DFT results

Formula; Symmetry; Functional; Formation energy [eV/atom]
rhombohedral BiAsTe2S; R3m; rev-vdW-DF2; -0.16